First-principles data

crystal & symmetry & system & theory & remark & result \\
\hline
freestanding (101)-oriented monoclinic ZrO$_2$ (P21/c) thin film with a thickness of 8 cation layers & - & H$_2$O adsorbed on both faces, 3 per 42 Å² on each & r2SCAN+rVV10 & not checked against measurements & mean bond distance from surface O to its 3 nearest-neighbor cations 2.10 Å; average Bader charge of 3-fold coordinated surface O -1.30 e; avg. M–OH bond length (surface OH, bound to 1 cation) 2.07 Å; mean Bader charge q$_B$ of surface OH ligands bound to 1 metal centre -0.69 e; ⟨M–OH⟩ bond length for surface OH shared by 2 metal centers 2.16 Å; average net charge from Bader analysis of surface OH attached to 2 metal centers -0.70 e \\
aqueous cleavage of the B-O bond of [B(OH)F2-OSiH3]⁻ (a cluster model of borosilicate glass) by HF with H3O⁺ & - & 3 additional explicit waters, 1 M preassociated etchant, dissociative mechanism & PBE0-D3(BJ)/SMD//B3LYP-D4 & this method missed its lab check & Gibbs free energy of activation ΔG‡ at 25 °C for the greatest climb from the reactants or any previously reached minimum 54.8 kJ/mol; log10 k (Eyring, per bond, k in s⁻¹, 25 °C, 1 M preassociated etchant) 3.2 \\
amorphous In-Ga-Zn oxide (In:Ga:Zn = 1:4:1) & - & 16 O atoms (those within 4 Å of the defect) at an O vacancy holding two H (charge 0; as two H on metals; the missing O was bonded to 1 In, 1 Ga and 1 Zn; nearest metals Ga at 1.7 Å, Zn at 2.1 Å, In at 2.3 Å, Ga at 3.3 Å and Ga at 3.7 Å) & r²SCAN & not checked against measurements; a learned potential made the glass & mean initial-state chemical shift in O 1s binding energy with respect to the same sites in the defect-free host 0.09 eV \\
bare RuAl(110) & - & C atom (bonded to H and 2 C, and to 2 Ru of the surface) of intact adsorbed CoCp2, coverage 1.00 per nm² & r2SCAN ΔSCF on r2SCAN+rVV10 geometries & its lab check passed, but had no case like this; partly dissociated, with a bond stretched by over 18%; may be in another magnetic state; at best metastable, as a reacted form is lower & C 1s core-level binding energy relative to E$_F$ (calibrated against one experimental peak) 284.77 eV \\
Cl replacing Si at the bcc Ta(110)/C54 TiSi$_2$(001) coincidence interface & - & solute coverage of one atom per 1.18 nm², 6 surface cells matched to 15, twisted by 10.7°, Ta under 1.6% and 0.2% strain, shortest axis taken as a and longest as c & r²SCAN & not checked against measurements; an idealized interface, with no sites tried inside the Ta & min E$_{seg}$ vs. substitutional solute in bulk TiSi$_2$ (E$_{seg}$ < 0: segregation favored) -1.03 eV \\
AlN & - & pair made of Li replacing Al and a N vacancy, charge -2, spin 1/2, about Cs symmetry, nucleus: Li with 3 N at 1.98 to 2.02 Å, part of the defect, 3.14 Å from the atom with the most spin & PBEsol on HSE06 geometries & - & ⁷Li isotropic hyperfine coupling constant -0.26 MHz; ⁷Li dipolar hyperfine coupling T (A∥ = a$_{iso}$ + 2T) 0.58 MHz; e²qQ/h for ⁷Li -0.26 MHz; spin-up minus spin-down electron count in the atom's Voronoi cell 0.021 electrons \\
product complex of the gas-phase ligand exchange Ir(EtCp)(CO)2 + Al(CH3)3 → Ir(CH3)(CO)2 + Al(EtCp)(CH3)2 & - & singlet spin state & ωB97X-D3(BJ) & - & Al-C internuclear distance for the bond formed in going from reactants to products 2.31 Å; Mayer bond order of the new Al–C bond made by the reaction 0.67 \\
Ti$_2$N & P4$_2$/mnm, tetragonal & Y replacing Ti & PBEsol on r2SCAN geometries & not checked against measurements & Y impurity formation energy, referenced to bulk Y and bulk Ti 1.99 eV \\
a-InZnO (In:Zn = 2:1) & - & O atom (of a hydroxyl; neighbours In at 2.21 Å (which has 5 O), In at 2.25 Å (6 O), In at 2.45 Å (6 O); H at 0.975 Å; 0.98 Å from the defect) at interstitial H (charge +1; as a hydroxyl; nearest metals In at 2.6 Å, In at 2.6 Å, In at 2.6 Å, In at 2.7 Å and Zn at 2.8 Å) & HSE06 on r2SCAN geometries & such values missed their lab check; a learned potential made the glass; includes a lasting rearrangement of the glass & C_Q (e²qQ/h) of ¹⁷O -6.29 MHz; EFG asymmetry parameter η 0.37 \\
ferroelectric orthorhombic (Pca2_1) ZrO$_2$ with 1.56% uncompensated oxygen vacancies (per O site) & - & lattice-matched to the (001) plane of the polar phase at -2% biaxial strain, in its own lowest-energy orientation, Zr$_{32}$O$_{63}$ supercell & r2SCAN+rVV10 & - & mean net Bader charge of Zr 2.65 e; mean net Bader charge of O -1.35 e \\
NbOI$_2$-type NbOCl$_2$ monolayer & - & biaxial strain: -1%, starting geometry for relaxation: polar & r²SCAN & not checked against measurements & lattice constant along the M–O chain axis 3.842 Å; halogen-bridged lattice constant 6.645 Å; out-of-plane distance Δz between the two surface atomic planes 3.92 Å; metal dimerization, long minus short metal-metal distance across the halogen bridges 0.810 Å; in-plane polarization P_2D 122 pC/m; mean effective charge of a metal cation over its polar off-centre shift 10.1 e \\
V_O + 2H defect close to the Si$_4$O$_5$N$_2$/Si(001) interface & - & z = 0.6 Å into amorphous Si$_4$O$_5$N$_2$, with z = 0 at interface 1 & HISS & one site in one model; shallow levels aren't counted & charge state stable for all Fermi levels in the Si band gap 0.00 e \\
ZrSiO4 & I41/amd & Cr on Si's site & DD-RSH-CAM & this method missed its lab check on levels & ZPL (h⁺ capture at q = -1) 4.08 eV; reorganization energy for hole capture by the q = -1 defect 1.47 eV; average phonon energy ⟨ħω⟩ for hole trapping at a defect of charge -1 87 meV; Huang–Rhys factor S (lower bound, hole capture, q = -1) 16.8; classical hole capture barrier from the configuration coordinate diagram (initial charge -1) 1.16 eV; luminescence band maximum for radiative capture of a hole by the defect with charge -1 2.61 eV \\
wurtzite GaN & P63mc & Zn on Ga's site next to Zn on Ga's site, charge -1, spin 1/2, about Cs symmetry, nucleus: N with 3 Ga at 1.92 to 1.93 Å and 1 Zn at 2.02 Å, 3.21 Å from the atom with the most spin, mean of 2 alike & r2SCAN on HSE06 geometries & in a test radical the isotropic part was over 25% off the all-electron value & a$_{iso}$(¹⁴N) 10.8 MHz; axial part b of the ¹⁴N hyperfine interaction (A∥ = a$_{iso}$ + 2b) 5.49 MHz \\
hydroxylated wurtzite ZnO(0001), with 5.6 bridging OH per nm² & - & surface Zn atom (bonded to H and 3 O; 1.4 Å below the adsorbate-free surface's top heavy atom) beside reacted B2H6 (rearranged), coverage 0.92 per nm² & r2SCAN on r2SCAN+rVV10 geometries & the slab has an unscreened polarization field; other products may be lower & Bader atomic charge q(Zn) in the electronic ground state 1.20 e; atoms-in-molecules (AIM) charge on Zn with the core vacancy present and its charge counted 1.76 e \\
polar orthorhombic HfO$_2$ & Pca2$_1$, orthorhombic & Li replacing Hf & r2SCAN with HSE06 band edges & the carriers may be the host's own; a charge may not be stable & max. stable charge state q 3 e \\